DFT results

## Si-I, Ge-vacancy complex (Ge_Si–v_Si), charge -1, spin 3/2, about C3v symmetry, nucleus: Si with 4 Si at 2.36 to 2.37 Å, 6.54 Å from the atom with the most spin, mean of 3 alike
DD-PBE0 on HSE06 geometries results
remark: the ground state is unsure; the isotropic part lacks core polarization
isotropic part of the ²⁹Si hyperfine tensor: -5.96 MHz
axial component b of the ²⁹Si hyperfine tensor (A∥ = a + 2b): -1.26 MHz